DFT results

With DFT-HSE06, we obtain for HfNb3Ag4Ge8 (space group I4mm) (remark: doubtful: it includes the strain energy of another functional's geometry) an enthalpy of mixing ΔH<sub>mix</sub> from the P4/nmm end members HfAgGe<sub>2</sub> and NbAgGe<sub>2</sub> of 0.490 meV atom⁻¹.